{"compound": "aluminum arsenide", "space_group": "F-43m", "system": "primary As recoil, PKA bonded to 4 Al, 144-atom supercell, T = 0 K, recoil about 3° off [-1-1-1] and 3° from the direction to a bonded neighbor, impact parameter 0.1 Å with the Al atom 2.5 Å ahead, single trajectory at a PKA energy of 11.9 eV", "method": "r²SCAN molecular dynamics", "kinetic energy of the struck atom (at 7.12 fs) [eV]": 10.68, "kinetic energy of the struck atom (at 9.26 fs) [eV]": 9.69, "kinetic energy of the struck atom (at 13.95 fs) [eV]": 6.64, "kinetic energy of the struck atom (at 19.43 fs) [eV]": 3.24, "kinetic energy of the struck atom (at 26.92 fs) [eV]": 1.16, "kinetic energy of the struck atom (at 40.55 fs) [eV]": 0.22}
{"compound": "tungsten disulfide", "system": "primary S recoil, 2H polytype, 3 W bonds, 150-atom cell, 0 K, lattice relaxed with r2SCAN+rVV10, recoil direction [-0.11 -0.89 1 -0.55], 104° from a bond, straight path passing 1.1 Å from the S atom 4.7 Å ahead, single trajectory, initial kinetic energy 15.7 eV", "method": "r²SCAN molecular dynamics", "kinetic energy of the struck atom (at 3.49 fs) [eV]": 15.04, "kinetic energy of the struck atom (at 5.87 fs) [eV]": 14.15, "kinetic energy of the struck atom (at 8.33 fs) [eV]": 13.09, "kinetic energy of the struck atom (at 12.22 fs) [eV]": 11.44, "kinetic energy of the struck atom (at 17.84 fs) [eV]": 9.44, "kinetic energy of the struck atom (at 27.2 fs) [eV]": 7.76}